The reaction Ga-O + H2 → Ga-H + H-O of one molecule with one Ga-O bond in amorphous phase of InGaZnO4 (at one 2.11 Å bond picked as typical, with the attacked Ga bonded to 5 O, and the leaving O to 1 Zn, 2 In and 1 Ga at angles of 98°, 110° and 139° to the bond, in the product) was studied in r2SCAN+rVV10 (remark: a learned potential made the glass; other bonds change too; reducing the cations instead may be far more favourable), where its Ga–O distance for the scissile bond (attacked to departing atom) equals 2.99 Å, its distance from the molecule-derived attacking H to the attacked Ga site equals 1.65 Å, its distance of the transferred hydrogen from the incoming molecule's attacking hydrogen equals 2.46 Å and its distance d(O–H) between the leaving and transferred atoms equals 1.05 Å.

an adlayer of SiH on Ni-terminated δ-Ni2Si(100) (axes b < a < c) (1.05 nm² cell) was studied in r2SCAN+rVV10//rev-vdW-DF2 (remark: not checked against measurements; the surface itself rearranges), where its average formation energy per adsorbate at a coverage of 13.4 nm⁻², relative to gas-phase SiH4 and H2 equals -0.69 eV and its average formation energy per adsorbate at a coverage of 15.3 nm⁻², relative to gas-phase SiH4 and H2 equals -0.48 eV.

An In atom (with a share of the trapped electrons; neighbours O at 2.15, 2.15, 2.20 and 2.54 Å; nearest metal Ga at 2.84 Å; 1.81 Å from the defect) at an O vacancy (charge 0; the missing O was bonded to 2 In and 1 Ga; nearest metals Ga at 1.5 Å, In at 1.8 Å, In at 2.5 Å, Ga at 3.4 Å and Zn at 3.5 Å) in amorphous In-Ga-Zn oxide (In:Ga:Zn = 3:1:2) was studied in r2SCAN ΔSCF (remark: not checked against measurements; a learned potential made the glass), where its In 3d chemical shift in binding energy, referenced to the average of all In sites in the defect-free film equals 0.03 eV.

Within r²SCAN, Zr3Ga5 (space group Cmcm) (r2SCAN structure, axes b < a < c) is found to have a (ρ₀λ)_a, constant mean free path of 24.8 ×10⁻¹⁶ Ω m², a ρλ along the b axis at constant λ of 24.7 ×10⁻¹⁶ Ω m², a ρ₀λ product along c (constant mean free path approximation) of 20.0 ×10⁻¹⁶ Ω m² and a product of bulk resistivity and electron mean free path ρ0λ (constant λ, conductivity averaged over directions) of 22.9 ×10⁻¹⁶ Ω m².

the gas-phase reaction Ge(allyl)2 → Ge(allyl) + allyl was studied in ωB97M-V//PBE0-D3(BJ) (remark: not checked against measurements), where its BDE_298 equals 201.0 kJ/mol, its Gibbs free energy of reaction at 298 K and 1 bar equals 149 kJ/mol, its Gibbs free energy of reaction at 500 K and 1 bar equals 112 kJ/mol and its Gibbs free energy of reaction at 700 K and 1 bar equals 76 kJ/mol.

Within harmonic transition-state theory on rev-vdW-DF2, the reaction Al(CH3)3F* + RuOF3* → Al(CH3)2F* + RuO(CH3)F3* on Ru(0001) (remark: this method missed its lab check on barriers; a bond is so stretched that an adsorbate may be little more than its pieces; a pose with a barely broken bond is lower; the barrier may be far too high, as the path may not begin at the reactant's lowest pose; the path may not begin at the reactant's pose; only an estimate, as no saddle converged; a reactant or product has no intact minimum) is found to have a 200 °C forward rate constant per site at unit coverages, log10(k/s⁻¹) of -9.2, a 300 °C forward rate constant per site at unit coverages, log10(k/s⁻¹) of -5.1 and a 400 °C forward rate constant per site at unit coverages, log10(k/s⁻¹) of -2.2.

Within ωB97M-V//ωB97X-D3(BJ), the gas-phase reaction Al(CH3CH(CH3)O)(CH3)2 + SiH3NHSiH3 → Al(CH3CH(CH3)O)(N(SiH3)2)(CH3) + CH4 (second reactant: a molecular model of an imide bridge; surface modeled: silicon nitride) is found to have an Eckart κ(T) for the highest transition state at T = 100 °C of 3.7, an Eckart κ(T) for the highest transition state at T = 200 °C of 2.3, an Eckart κ(T) for the highest transition state at T = 300 °C of 1.7 and an Eckart κ(T) for the highest transition state at T = 400 °C of 1.5.

Within RPBE-D3//r2SCAN+rVV10, N2H4 adsorbed on amorphous Al2O3 with 7.2 F per nm² (coverage 0.90 per nm², intact) (remark: not checked against measurements; one small patch, and a learned potential made the glass; the surface is metastable, as it has a lower form) is found to have a binding energy to the surface (negative if bound) of -1.71 eV.